Q: What does rev-vdW-DF2 give for the TS for O penetration into the Si/Ti-terminated Ti5Si3(0001) surface (O overlayer of areal density 4.2 nm⁻² (2 atoms per cell), most weakly held atom between its optimal sites on the surface and no more than 2.15 Å beneath it, remainder left adsorbed) (remark: the saddle leads to a state with another adatom moved)?
A: The O vib. freq. (fixed host, lower of 2 modes ⊥ to path) is 370 cm-1 and the higher frequency of the two O modes orthogonal to the reaction coordinate in a rigid host is 753 cm-1.

Q: What does rev-vdW-DF2 give for the O in-diffusion saddle point at the (111)-oriented Pt surface (O overlayer of areal density 4.2 nm⁻² (2 atoms per cell), most weakly held atom between its optimal sites on the surface and no more than 2.15 Å beneath it, remainder left adsorbed)?
A: The O vib. freq. (fixed host, lower of 2 modes ⊥ to path) is 608 cm-1 and the higher frequency of the two O modes orthogonal to the reaction coordinate in a rigid host is 642 cm-1.